Simulation summary

| formula | symmetry | system | method | remark | result |
|---|---|---|---|---|---|
| TiSnO4 | No. 14 | - | HSE03 | doubtful: it includes the strain energy of another functional's geometry | energy of mixing from SnO2 and TiO2 in the Pa-3 structure 6.490 meV/atom |
| La2AlPt3 | No. 166 | - | PET-OMat-S (machine-learned potential) | - | shear modulus (Hill average) 32.54 GPa; Young's modulus (Hill average) 89.41 GPa; highest zone-centre vibration of the computed cell 269.4 cm⁻¹; energy of mixing from LaAl2 and LaPt2 in the Fd-3m structure -135.1 meV/atom |
| fcc Ti | - | neutral nitrogen interstitial, 27-atom cell, μi = μi(pure element) | r²SCAN | - | formation energy -4.34 eV |
| TiW(1 0 0) surface | No. 65 | slab thickness = 11.0 Å | GGA-PBEsol | - | surface energy 2.89 J/m2 |
| ordered Rb0.5K0.5CuO2(0 1 0) surface | No. 38 | slab thickness = 7.0 Å | GGA-PBEsol | - | surface energy 0.25 J/m2 |
| CaCd2P2(11-20) surface | No. 164 | slab thickness = 8.6 Å | PBE0@PBE | - | electron affinity 3.04 eV |
| dhcp Co(0001) surface | - | slab thickness = 6.0 Å | GGA-PBEsol | - | net magnetic moment 1.73 μB/atom |
| PtPdGeSi(1 0 0) surface | No. 31 | slab thickness = 7.2 Å | LDA | - | density of states within about 0.2 eV of the Fermi level 0.394 states/eV per atom |
| ordered ZnSe0.5S0.5(11-20) surface | No. 156 | slab thickness = 9.7 Å | PBE0+D3(BJ)-ATM | - | electron affinity 2.88 eV |
| MnAlO2Cl2 | Pmm2 | - | LDA | - | net magnetic moment 0.67 μB/atom |
| Bi | - | thin film exposing the (11-20) face, thickness of about 12 Å, with substitution of the outermost Bi by Sn | HSE | doubtful: this k-mesh is coarse for a metal | work function 3.95 eV |
| SnPtSe4 | No. 74 | - | GGA-PBE | - | computed band gap 0.35 eV |
| ScZrGa2(1 1 0) surface | No. 47 | slab thickness = 4.8 Å | GGA-PBEsol | - | work function 3.95 eV |
| delta-AuSn | P63/mmc | Bi substituting for Sn, 1 in 16 | MACE-MPA-0 (machine-learned potential) | - | substitution energy 0.21 eV |
| WMo3S8 | Pmm2 | In substituting for Mo (site 3 of 3), 1 in 6 | PBE+D3(BJ) | - | lattice constant a 3.224 Å; lattice constant b 11.94 Å; lattice constant c 5.585 Å; mean distance from the doped site to its 6 nearest neighbours 2.541 Å; change in volume per atom 3.525 % |
| SrHfO3 | No. 63 | nitrogen dopant on an oxygen site (site 3 of 3), 8.33% N doping | LDA | - | net spin moment of the cell 1 μB; largest spin moment on one atom 0.578 μB |
| Pt3NiSi4 | P21/m | - | SevenNet-0 (machine-learned potential) | - | volume 14.6 Å³/atom |
| Ge | - | nitrogen at a substitutional site, 1.85% N doping | AM05 | - | computed gap between filled and empty levels 0.000 eV |
| La4N2S3(1 0 0) surface | No. 58 | slab thickness = 6.8 Å | PET-OMat-S (machine-learned potential) | doubtful: the cells may differ in a second way, such as a distortion that only some of them made, so their differences needn't come from the stated change | surface energy 0.66 J/m2 |
| Pt3Ni5Ge2Si2 | P3m1 | - | GGA-PBEsol | - | density of states within about 0.4 eV of the Fermi level 0.428 states/eV per atom |
| NaCl-type RbBr(1 1 0) surface | - | slab thickness = 4.8 Å | GGA-PBEsol | - | mean distance to the nearest neighbour 3.254 Å; distance between the film's outermost nuclei 2.295 Å; shortest distance between two atoms 3.254 Å |
| epsilon-Ag3Sn | Pmmn | (100) surface, 9.6 Å film | GGA-PBE | - | density of states within about 0.2 eV of the Fermi level 0.265 states/eV per atom |
| TiZrCN | R3m | neutral Ti vacancy, 28-atom cell | AM05 | - | density of states within about 0.4 eV of the Fermi level 0.219 states/eV per atom |
| WVS2Se2 | No. 156 | niobium dopant on a tungsten site, 1/4 substitution | optB88-vdW | - | density of states within about 0.4 eV of the Fermi level 0.437 states/eV per atom; spin polarisation near the Fermi level -16.95 %; net spin moment of the cell 3.105 μB; largest spin moment on one atom 0.737 μB |